DFT results

Within r²SCAN, Sr₂IrCoSi₂ (P4̄m2, tetragonal) is found to have a length of lattice vector a of 3.995 Å, a c of 8.994 Å, a mass per unit volume of 5.582 g/cm3 and an average nearest-neighbor distance of 2.621 Å.

Mg₂ZnN₂ (C2/m, monoclinic) was studied in r²SCAN, where its length of lattice vector a equals 11.13 Å, its unit-cell edge length b equals 3.872 Å, its c equals 7.378 Å, its mass per unit volume equals 3.557 g/cm3, its average nearest-neighbor distance equals 1.974 Å and its angle between the a and c axes of the conventional cell equals 123.5 degrees.